Cu3Ni [#123] by AM05 => calculated electronic band gap 0.0 eV; vs expt.: Cu0.75Ni0.25 (alloy, Fm-3m): band gap = 0 eV (metallic, no gap)